First-principles data

r²SCAN gives tetragonal OP2Yb4 (I4/mmm) a mean atomic volume of 20.4 Å^3/atom.